Q: What does r2SCAN give for tetragonal LaCoSb2 in No. 129?
A: The ΔHf is -0.7 eV atom⁻¹.

Q: What does r²SCAN+U+rVV10 shifted to the HSE06 gap give for trigonal Na6Mn3Br14 in No. 143?
A: The long-wavelength limit of the optical refractive index n∞ is 1.93, the clamped-ion dielectric permittivity ε(∞) is 3.73, the real part of the complex refractive index at 589 nm is 1.87, the double refraction at long wavelengths is 0.007, the birefringence Δn at 589 nm is 0.117 and the optical absorption edge at 1 μm⁻¹ (direct transitions only) is 1.33 eV.

Task: estimate the r2SCAN result for orthorhombic SrLaMg6 in No. 38.
Answer: plasma frequency ωp 3.19 eV, rms band velocity at the Fermi level 3.47 ×10⁵ m/s, resistivity–mean free path product (ρλ) 18.3 ×10⁻¹⁶ Ω m², smallest intraband plasma frequency 3.08 eV, max. plasma freq. 3.30 eV and electrical resistivity times electron mean free path (ρ·λ) for transport along the best axis 17.1 ×10⁻¹⁶ Ω m²

Q: What does r²SCAN+rVV10 give for rhombohedral LiCdTeI in No. 160?
A: The n-type DOS effective mass is 0.18 mₑ, the CB effective density of states at room temperature is 1.9e+18 cm^-3, the energy offset of the second conduction band from the first is 2.02 eV, the effective hole mass is 0.65 mₑ, the effective hole mass for density of states calculations is 1.8 mₑ and the 300 K effective density of valence-band states NV is 6.1e+19 cm^-3.

Task: estimate the r2SCAN result for cubic Laves phase LuCo2 in Fd-3m.
Answer: plasma frequency ωp 3.47 eV, rms band velocity at the Fermi level 2.51 ×10⁵ m/s, resistivity–mean free path product (ρλ) 13.2 ×10⁻¹⁶ Ω m² and spin polarisation of the current 43 %

Q: What does r²SCAN+U give for rhombohedral Mg2ScUO6 in No. 146?
A: The electron effective mass in the ab plane is 11 mₑ and the me* along c is 5.9 mₑ.

Q: What does r²SCAN+rVV10 give for monoclinic K3ScS3 in No. 12?
A: The mean K Bader volume is 22.8 Å³, the mean Sc Bader volume is 11.6 Å³ and the mean S Bader volume is 42.8 Å³.

Task: estimate the r²SCAN+rVV10 result for triclinic C7H11NO4S in No. 2.
Answer: ΔE(VB1–VB2) 0.16 eV